* PtCu₄ [I4/m, tetragonal]: MEAM (force field) bulk modulus K 156 GPa
* Cu₂PtNiAl₄ [P4/mmm, tetragonal]: hybrid DFT (HSE06) bulk modulus K 156 GPa
* TlInAl₂Po₄ [I422, tetragonal]: DFT (PBEsol) bulk modulus K 27 GPa
* Ta3Mo2Fe [P4/mmm]: DFT (r2SCAN) bulk modulus K 224 GPa
* Nb₂Co₂In [P4/mbm, tetragonal]: PET-OMat-S (machine-learned potential) bulk modulus K 171 GPa
* Mn₄Rh₈Al₃Si [Pm-3m, cubic]: SevenNet-0 (machine-learned potential) bulk modulus K 216 GPa
* InBPSb [P3m1, trigonal]: DFT (r2SCAN) bulk modulus K 77 GPa
* Ca₂BiPO₆ [Cmc2₁, orthorhombic]: DFT (PBEsol) bulk modulus K 72 GPa
* SrCaRhAgN [Pmmm, orthorhombic]: hybrid DFT (HSE06) bulk modulus K 71 GPa
* Ta2Fe3Ga [P63/mmc]: DFT (PBEsol) bulk modulus K 232 GPa
* Ca₂Pd₄AgSb₃ [P-4m2, tetragonal]: DFT (PBEsol) bulk modulus K 89 GPa
* Zr2TiNi [P4mm]: MACE-MPA-0 (machine-learned potential) bulk modulus K 106 GPa
* MnCo₄Pd [P2/m, monoclinic]: SevenNet-l3i5 (machine-learned potential) bulk modulus K 122 GPa
* Cs₂K₂ZnBiSb [R3m, rhombohedral]: DFT (PBEsol) bulk modulus K 11 GPa
* Zr₅In₃ [Cmmm, orthorhombic]: hybrid DFT (HSE06) bulk modulus K 97 GPa
* CaBi₂O₄ [Fdd2, orthorhombic]: MACE-MPA-0 (machine-learned potential) bulk modulus K 81 GPa